Simulation summary

GGA-PBEsol gives Mn/Cu(111) (single adatom, 1.5% biaxial compression) (remark: not checked against measurements) an adatom migration barrier for hopping in the most favorable direction of 0.026 eV.